First-principles data

Compound; Symmetry; System; Functional; Remark; Result
N3≡Ga• dangling bond near the SiO2/Al0.25Ga0.75N polar-face interfaces; -; 0.6 Å into the Al0.25Ga0.75N from interface 1, the metal face, (0001), of Al0.25Ga0.75N against SiO2, total charge 0, reaction: Ga• + HF → Ga-F + H; HSE06; "one path at one site in one model; the released atom ends up bonded, not free; an end point may not be fully relaxed; not checked against measurements"; reaction energy ΔE_r with non-interacting reactants and non-interacting products -0.21 eV
cyclo[C(CH2)CHCHCHCH]* + * → cyclo[C(CH2)CCHCHCH]* + H* on Al3Sc(111) (Al/Sc-terminated); -; -; harmonic transition-state theory on RPBE//rev-vdW-DF2; -; "log10(k_f/s⁻¹) at 200 °C -2.4; log10(k_f/s⁻¹) at 300 °C 0.3; log10(k_f/s⁻¹) at 400 °C 2.2; log10 k_b (s⁻¹ per site, unit coverages) at 300 °C 1.7; reactive sticking coefficient at 300 °C (log10) -7.6"
amorphous HfO2 with 6.7 F per nm²; -; reaction F* + SiMe3(NMe2) → NMe2* + SiMe3F (SiMe3(NMe2) = (dimethylamino)trimethylsilane), 1.19 nm² cell; ωB97M-V//r2SCAN+rVV10; "not checked against measurements; one patch of a glass that a learned potential made; the slab has a lower form"; "ΔE, separated reactants → adsorbed products -0.52 eV; net reaction energy with reactants and products at infinite separation 0.00 eV; energy required to desorb the gaseous product 0.52 eV"
non-crystalline TiO2 with 4.1 surface OH groups per square nanometer; -; "MoCl5 adsorbed on a full inhibitor layer of (dimethylamino)trimethylsilane (bound by SiMe3(NMe2) + H* → SiC3H9* + C2H7N; 3.4 per nm²), less one molecule per cell,, 1.46 nm² supercell"; HSE06-D3(BJ)//r2SCAN+rVV10; "not checked against measurements; one patch of a glass that a learned potential made"; molecular adsorption energy, E(surface + molecule) − E(surface) − E(molecule) -1.06 eV
alpha-Si3N4; -; substitutional Ta impurity at the Si site, Wyckoff 6c, CN = 4 (N), d_avg = 1.74 Å, μ_i = μ_i(elemental phase); rev-vdW-DF2 with HSE06 band edges; not checked against measurements; "defect formation enthalpy with the Fermi energy at midgap 2.54 eV; most stable charge state with the Fermi level at midgap 1 e"
a-InGaZnO (In:Ga:Zn = 1:3:2); -; "Zn atom (bonded to 4 O; 2.93 Å from the defect) at interstitial H (charge -1; as H on metal; nearest metals In at 1.8 Å, Zn at 2.2 Å, Zn at 2.9 Å, Zn at 2.9 Å and Ga at 3.1 Å)"; HSE06 on r2SCAN geometries; "such values missed their lab check; a learned potential made the glass; usually not the lowest form at this charge; includes a lasting rearrangement of the glass"; QCC C_Q for Zn-67 19.2 MHz
methylated amorphous SiO2 (a model of SiOCH), with 2.8 Si-CH3 and 1.4 OH per nm²; -; "reaction Ru(tmm)(CO)3 → Ru(tmm)(CO)2* + CO (Ru(tmm)(CO)3 = tricarbonyl(trimethylenemethane)ruthenium) at a full inhibitor layer of butyl(dimethylamino)dimethylsilane (bound by SiMe2(nBu)(NMe2) + H* → SiC6H15* + C2H7N; 0.7 per nm²), 1.45 nm² cell, gas at 10 Pa"; transition-state theory on rev-vdW-DF2//r2SCAN+rVV10; "not checked against measurements; one patch of a glass that a learned potential made; the slab may have a lower form; with estimated vibrations"; "activation energy from the local Arrhenius slope for gaseous product desorption at 250 °C 0.15 eV; log10 k in s⁻¹ for the product desorption step at 250 °C 12.5"
InGaZnO4 (amorphous); -; "O atom (bonded to 1 In, 1 Ga and 2 Zn; to 1 In, 1 Ga and 1 Zn without the defect; 3.15 Å from the defect) at interstitial H (charge -1; as a hydroxyl; nearest metals Zn at 2.2 Å, Ga at 2.4 Å, Ga at 2.6 Å, In at 2.7 Å and Ga at 3.1 Å)"; HSE06 on r2SCAN geometries; "such values missed their lab check; a learned potential made the glass; the structure isn't a minimum in HSE06; metals trap two of the electrons, and in HSE06 such forms are almost never as stable as charge +1; includes a lasting rearrangement of the glass; the sign means little, as η is near 1"; electric quadrupole coupling constant C_Q of the O-17 nucleus -2.85 MHz
rutile-phase TiO2 containing 1 La in place of Ti and 1 F in place of O per 16 formula units; -; most stable of the configurations tested, unstressed, monoclinic Cm, axes as in ideal rutile with a ≤ b; LDA; "not checked against measurements; the rutile cell is partly reconstructed; the rutile cell can't hold a distortion that may lower it; the cell is polar, so this may be a frozen ferroelectric's response; undoped rutile TiO2 comes out much too soft; includes local shifts around the defects"; ionic polarization calculated from formal charges 9.8 μC cm⁻²
process e⁻ + Mo(C4H6)(CO)4 → Mo(C4H6)(CO)3⁻ + CO (DEA, gas phase); -; ligand: butadiene; PBE0-D3(BJ)//ωB97X-D3(BJ); not checked against measurements; reaction threshold energy from thermochemistry at 0 K -0.29 eV
the gas-phase reaction Mg(acac)2(NMe3) → Mg(acac)2 + NMe3; -; acac: acetylacetonato; PBE0-D3(BJ); -; "interatomic distance from magnesium to the nitrogen atom of the leaving ligand in the reactant 2.207 Å; cumulative Wiberg-Mayer bond order of the leaving ligand to the remaining fragment 0.11; compliance-based force constant of the bond that breaks 73 N/m; net Bader charge on the leaving group in the reactant 0.02 e; unrelaxed electronic dissociation energy 122 kJ mol⁻¹"
4H-SiC; P63mc; interstitial Li, 4H polytype, charge +1, no free-carrier scattering, 1e20 defects/cm³, averaged over directions; PBEsol (partly with r2SCAN force constants) + T-matrix and Boltzmann transport; "the same calculation in r2SCAN missed its lab check on dopants that give free carriers; the defect's scattering is probably a little low"; "lattice thermal conductivity κ_L at 300 K for a boundary mean free path of 20 nm 27.9 W m-1 K-1; lattice thermal conductivity κ_L at 300 K for a boundary mean free path of 100 nm 72.5 W m-1 K-1; lattice thermal conductivity κ_L at 300 K for a boundary mean free path of 1000 nm 176 W m-1 K-1"
clean Al(111) surface after uptake of 21.8 F atoms/nm²; -; reaction HF(g) → F(surface) + 1/2 H2(g), 0.83 nm² surface cell; r2SCAN+rVV10; "this method missed its lab check; a rebuilt layer, which a real surface needn't reach"; ΔE_r averaged over coverage from 0 to this value -2.01 eV
AlMe3 adsorbed on a free monolayer of h-BN; -; undissociated, 0.74 molecules/nm²; r2SCAN+rVV10 in VASP; not checked against measurements; adsorption energy relative to half a TMA dimer in the gas phase -0.03 eV
single gas-phase pair of neutral Na and Cl atoms; -; projectile: Na, target: Cl at rest, energy: lab frame, scattering: classical, potential: repulsive part, state: lowest found; scalar-relativistic r2SCAN; not checked against measurements; "nuclear stopping cross-section S_n(E) at E = 165 eV 204 eV Å²; nuclear stopping cross-section S_n(E) at E = 495 eV 328 eV Å²; nuclear stopping cross-section S_n(E) at E = 1649 eV 509 eV Å²; nuclear stopping cross-section S_n(E) at E = 4946 eV 606 eV Å²"
Na single atom on a free-standing 1H-MoTe2 monolayer with a single O-for-Te substitution in the top Te layer; -; at the first-order saddle point of the penetration path; r2SCAN+rVV10; a lower path may be missing; structural deformation energy of the sheet 4.00 eV
a-InGaZnO (In:Ga:Zn = 4:2:3); -; "In atom (bonded to 6 O; 2.55 Å from the defect) at an O vacancy holding one H (charge +1; as H on metal; the missing O was bonded to 2 In and 2 Zn; nearest metals Zn at 1.8 Å, Zn at 1.9 Å, In at 2.0 Å, In at 2.6 Å and In at 3.7 Å)"; LAK on r2SCAN geometries; "such values missed their lab check, which had only other elements; a learned potential made the glass"; nuclear quadrupole interaction constant C_Q(¹¹⁵In) -223 MHz
Ga2O3 (amorphous); -; "Ga atom (neighbours O at 1.88, 1.90 and 1.92 Å; H at 1.71 Å; nearest metal Ga at 3.10 Å; 1.71 Å from the defect) at an O vacancy holding one H (charge 0; as H on metal; the missing O was bonded to 3 Ga; nearest metals Ga at 1.8 Å, Ga at 1.8 Å, Ga at 1.9 Å, Ga at 3.1 Å and Ga at 3.7 Å)"; LAK on r2SCAN geometries; "not checked against measurements; a learned potential made the glass; the isotropic part lacks core polarization; this form is never the stable one in HSE06"; "A_iso(⁶⁹Ga) 213 MHz; principal hyperfine parameter A_ii(⁶⁹Ga), smallest by absolute value 192 MHz; principal value of A(⁶⁹Ga) with the second-largest magnitude 194 MHz; largest-magnitude ⁶⁹Ga A-tensor principal component 253 MHz"
isolated neutral N–N atom pair; -; lowest-lying state found, unrestricted orbitals; scalar-relativistic r2SCAN; -; "⟨S²⟩ value at R = 0.6 Å 0.00; ⟨S²⟩ value at R = 0.7 Å 0.00; ⟨S²⟩ value at R = 0.8 Å 0.00; ⟨S²⟩ value at R = 0.9 Å 0.00; ⟨S²⟩ value at R = 1 Å 0.00"
clean Ru(0001) surface; -; "reaction TiCl4 → TiCl3* + Cl* at a full inhibitor layer of acetylacetone (enol) (bound by Hacac → C5H7O2* + ½ H2; 2.5 per nm²), less one molecule per cell,, at a gas pressure of 10 Pa, in a 1.57 nm² simulation cell"; transition-state theory on r2SCAN+rVV10; "not checked against measurements; from a constrained structure, not a true saddle; other bonds change too; with estimated vibrations"; "log₁₀ of the net reaction rate per surface site (s⁻¹) at 150 °C, side reactions ignored 4.3; log₁₀ of the net reaction rate per surface site (s⁻¹) at 250 °C, side reactions ignored 4.2; log₁₀ of the net reaction rate per surface site (s⁻¹) at 350 °C, side reactions ignored 4.1"
gas-phase ion-pair formation e⁻ + FeCp(SiH3)(CO) → Fe(SiH3)(CO)⁺ + Cp⁻ + e⁻; -; -; PBE0-D3(BJ)//ωB97X-D3(BJ); "not checked against measurements; a ground state's spin is unsure"; reaction threshold energy from thermochemistry at 0 K 9.03 eV
Ag on Zr(0001) in pseudomorphic registry; -; coverage of 1 monolayer; r2SCAN+rVV10; the slab's magnetism may be an artefact; "surface work function 3.52 eV; minimum first-layer–substrate Zr distance 2.94 Å; magnitude of the Hirshfeld spin moment per top-layer atom 0.00 μB; d-band center of the top layer relative to the Fermi level -4.66 eV"
bulk crystalline chromium acetylacetonate [Cr(acac)3]; -; molecular crystal, space group P21/c, Z = 4 in the primitive cell; rev-vdW-DF2; "this method missed its lab check on differences between like compounds; melting and decomposition are ignored; this method overstates metal-organics' vapor pressures, on average over tenfold; this functional's sublimation energies depend on the pseudopotentials"; "common logarithm of the equilibrium vapor pressure in Pa at 25 °C -4.4; common logarithm of the equilibrium vapor pressure in Pa at 75 °C -1.0; common logarithm of the equilibrium vapor pressure in Pa at 125 °C 1.6; common logarithm of the equilibrium vapor pressure in Pa at 175 °C 3.6; sublimation point at 1 Torr 410 K"
polar dissociation of an isolated V(NH2)2 molecule to V(NH2)⁺ and NH2⁻ by electron impact; -; -; B2GP-PLYP-D3(BJ)//ωB97X-D3(BJ); not checked against measurements; reaction threshold energy from thermochemistry at 0 K 9.59 eV